Fe-Ga compound FeGa5 [No. 140] by PET-OMat-S (machine-learned potential) -> incompressibility 79 GPa
Al2La2N2PdPt [No. 11] by PET-OMat-S (machine-learned potential) -> lowest zone-center optical phonon frequency (negative if imaginary) 74.69 cm⁻¹
Ru-Ir compound RuIr3 [No. 221], keeping the FeIr3 lattice by DFT-PBEsol -> average DOS within approximately ±0.2 eV of the Fermi level 0.863 states/eV per atom, Voigt–Reuss–Hill shear modulus 300.0 GPa, E_Hill 748.1 GPa, C11 796.8 GPa, C12 339.9 GPa, C44 360.1 GPa
MgPt2Al [P4/mmm], +1% uniaxial strain along [001], other dimensions held by DFT (r2SCAN) -> average DOS within approximately ±0.2 eV of the Fermi level 0.261 states/eV per atom, avg. Fermi velocity vF 7.992 10⁵ m/s, strain-induced change in total energy 1.014 meV atom⁻¹, σ_uniaxial (tensile > 0) 2.204 GPa